Computed values

Bi2Sb4STe8 in P1, In substituting for Bi (next to 2 S and 4 Te), 1 in 4; PET-OMat-S+D3(BJ) (machine-learned potential); substitution energy -0.07 eV
Sr3GeO5 in P-43m, neutral missing germanium atom (v_Ge), cell size N_atoms = 36; GGA-PBEsol; net spin moment of the cell 4 μB; largest spin moment on one atom 0.594 μB
YAlO3 in Pnma, Pd substituting for Al, 25% Pd; r2SCAN+D3(BJ)-ATM; net spin moment of the cell 1 μB; largest spin moment on one atom 0.601 μB
Ba2AuTe2F2 in P-4m2, neutral F vacancy (site 2 of 2), 28-atom cell, from the pure elements; mBEEF (remark: doubtful: it includes the strain energy of another functional's geometry); defect formation energy 5.02 eV
La4In3 in R-3, (10-10) slab, 8.4 Å thick layer; SevenNet-l3i5 (machine-learned potential); surface energy 0.43 J/m²
In2Ga2Se3S in Fmm2; r²SCAN (remark: doubtful: the cell and its end members may not have kept one structure); energy of mixing from InGaSe2 and InGaS2 in the I4/mcm structure 2.536 meV/atom
Ba2Sr6Ca in C2/m, (001) slab, 11.9 Å thick layer; r²SCAN; surface energy 0.41 J/m²
WMnFeAl in F-43m, (110) slab, 4.1 Å thick layer; SOGGA; net moment 0.52 μB per atom
Au5Al in P-62m; HSE12s (remark: doubtful: the k-mesh, or the interpolation on it, may be too coarse); density of states within about 0.2 eV of the Fermi level 0.245 states/eV per atom
LuTlPo2 in R-3m; r²SCAN; lattice constant a 4.484 Å; lattice constant c 24.88 Å; density 9.167 g/cm³; mean distance to the nearest neighbour 3.231 Å; shortest distance between two atoms 3.136 Å
CaRh2GaSi in I4mm, zinc substituting for silicon (Zn_Si), substitution level 1/5; BLYP; density of states within about 0.4 eV of the Fermi level 0.408 states/eV per atom
NaCaClBr2 in Cmcm, (100) slab, 8.2 Å thick layer; HSEsol; calculated smallest direct gap 4.661 eV
Rb2CaBr4 in C2/m, (010) slab, 10.8 Å thick layer; HLE17; ionization potential 7.34 eV
Y4Co4Ga in C2/m; HSE12s; density of states within about 0.4 eV of the Fermi level 0.533 states/eV per atom
Pt2B in P63/mmc, iridium substituting for platinum (Ir_Pt), substitution level 1/16; GGA-PBEsol; substitution energy 0.27 eV
HfSn4Se10 in C2/m; rVV10 (remark: doubtful: it relaxed to a cell whose proportions differ from the given one's by over 8%); density of states within about 0.4 eV of the Fermi level 0.261 states/eV per atom
Mg2AgAuO4 in Cmmm; MS0; energy of formation -1.49 eV per atom
InGaAsSb in P1, neutral arsenic-on-indium antisite (As_In) (site 2 of 2), cell size N_atoms = 32; LC-ωPBE+SOC (remark: doubtful: the result may have an error that comes from the set-up or the analysis); calculated widest gap near the Fermi level 3.619 eV; calculated gap between filled and empty levels 3.619 eV
RbBS2 in R-3c, (10-10) slab, 7.6 Å thick layer; HISS+SOC (remark: doubtful: it includes the strain energy of another functional's geometry); surface energy 0.27 J/m²
ZrV2SnSe8 in P2/m, hafnium substituting for vanadium (Hf_V) (site 1 of 2), substitution level 1/4; r2SCAN+D3(BJ); density of states within about 0.4 eV of the Fermi level 0.414 states/eV per atom; spin polarisation near the Fermi level 58.55 %; net spin moment of the cell 3.073 μB; largest spin moment on one atom 1.584 μB
niobium diarsenide (NbAs2) in C2/m, zirconium substituting for niobium (Zr_Nb), substitution level 1/16; MS1 (remark: doubtful: it includes the strain energy of another functional's geometry); substitution energy -0.50 eV
MgLaRhSi2 in I-4m2, (100) slab, 10.3 Å thick layer; HSE; calculated band gap 0.00 eV
InGaAl2P4 in I-42m, (100) slab, 13.9 Å thick layer; HSE; calculated smallest direct gap 2.015 eV
Au2GeSb in R-3m, neutral missing gold atom (v_Au), cell size N_atoms = 28; r2SCAN+rVV10; density of states within about 0.4 eV of the Fermi level 0.424 states/eV per atom